DFT results

LiAgMn2Zr2S8 (Imm2) by B1WC (remark: not the ground state) → magnetic moment 0.57 μB per atom
In4Fe3RuGa4 (Imm2) by DFT (PBEsol) → magnetic moment 0.25 μB per atom
Hf2CoNi6, (001) slab, about 12 Å thick (on the ordered crystal's own axes) by TM → magnetic moment 0.18 μB per atom
IrCo2NiGa4(11-20) surface (R-3m), 4.1 Å film by HSE06 hybrid DFT → magnetic moment 0.44 μB per atom